First-principles data

r2SCAN gives Si diffusion along the Σ13 (510)[001] symmetric tilt grain boundary in bcc W (remark: this method missed its lab check) a segregation energy from its most stable site in bulk W (negative if bound) of -2.09 eV. PBE0-D3(BJ)/SMD//B3LYP-D4 predicts that the cleavage of the Si–Si bond in the Si cluster model SiH₂(SiH₃)-SiH₃ by aqueous HF₂⁻ (associative pathway, 6 additional explicit waters, etchant concentration 1 mol/L) (remark: this method missed its lab check) has a Gibbs energy of the reactant complex relative to the separated reactants (25 °C) of 34.3 kJ/mol, a Gibbs energy of the first transition state relative to the separated reactants (Si-F forms, 25 °C) of 78.4 kJ/mol, a Gibbs energy of the first intermediate relative to the separated reactants (adduct, 25 °C) of 67.4 kJ/mol, a Gibbs energy of the second intermediate relative to the separated reactants (with the bond broken and a new group on the center, 25 °C) of 114.1 kJ/mol, a Gibbs energy of the third intermediate relative to the separated reactants (with the bond broken and a new group on the center, 25 °C) of 107.1 kJ/mol and a Gibbs energy of the product complex relative to the separated reactants (25 °C) of -27.3 kJ/mol. HSE06 predicts that a Mo atom occupying an Al lattice site in wurtzite AlN (space group P6₃mc) (charge +2, spin 1/2, about Cs symmetry, nucleus: Al with 4 N at 1.85 to 1.95 Å, 3.17 Å from the atom with the most spin, mean of 2 alike) (remark: the isotropic part lacks core polarization) has an isotropic ²⁷Al hyperfine coupling a of 16.2 MHz and an axial ²⁷Al hyperfine coupling b (A∥ = a + 2b) of 1.59 MHz. PBEsol predicts that a 2-atom Pt cluster on θ-TaN(0001) terminated by one monolayer of NH in the next N positions (remark: an idealized termination; the same calculation in r2SCAN+rVV10 missed its lab check; reactions weren't searched for, so a lower one may exist) has an energy of a form that breaks surface bonds, relative to the lowest intact form of -1.50 eV. r2SCAN gives the (001) surface of ZrO2 (space group P42/nmc) (tetragonal structure, 15.7 Å slab, relaxed in the 1×1 cell, cut between atomic planes 0.56 Å apart, with O outermost on both sides, for the Zr atom 0.94 Å below the outermost atom) an outward displacement from the bulk site of 0.06 Å, a lateral displacement from the bulk site of 0.00 Å, a Bader charge of 2.61 e and a shortest Zr-O distance of 2.028 Å. HSE06 on r2SCAN geometries gives arsenic-doped CdTe (F-43m) with a dopant concentration of 9.0×10²⁰ atoms/cm³ (6.25% of the tellurium replaced) (periodic doping, neutral charge state, lattice vectors held at pristine r2SCAN+rVV10 values, SOC off) (remark: not checked against measurements) a dopant scattering potential for holes (rms matrix element times cell volume, between states 0.68 Å⁻¹ apart and 0.19 eV from the band edge) of 98 eV Å³. ωB97M-V/SMD//B3LYP-D4 gives HCl-induced splitting of Al(OH)₂(H₂O)-OAl(OH)₂(H₂O) (Al₂O₃ model cluster) at its Al–O bond under aqueous conditions (route starting with metal binding of the new group, in 1 M pre-associated etchant with 3 extra explicit solvent waters) (remark: this method missed its lab check; the vibrations don't confirm a saddle; the metal has fewer neighbors than in many solids, so may react far more easily than its film; the metal may hold too few waters; ωB97M-V's barriers on metals are below measured ones; forms with a further bridge, which can be much lower, were left out) a gas-phase electronic part of the Gibbs energy barrier at 25 °C of 67.2 kJ/mol, a continuum solvation part of the Gibbs energy barrier at 25 °C of -11.5 kJ/mol, a thermal enthalpy part of the Gibbs energy barrier at 25 °C of 0.0 kJ/mol and an entropic (-TΔS) part of the Gibbs energy barrier at 25 °C of -0.2 kJ/mol. r2SCAN+rVV10 predicts that La,P-codoped polar orthorhombic Hf₀.₅Zr₀.₅O₂ (Pca2₁) with 3.12% La and 3.12% P on the cation sites (fully relaxed (zero stress), one Hf₁₅Zr₁₅LaPO₆₄ SQS realization, single ferroelectric domain, Voigt axes 1 ∥ long lattice vector and 3 ∥ P counted from fluorite) (remark: not checked against measurements) has an elastic constant C11 of 339 GPa, an elastic constant C22 of 360 GPa, an elastic constant C33 of 358 GPa, an elastic constant C23 of 135 GPa, an elastic constant C13 of 115 GPa and an elastic constant C12 of 135 GPa.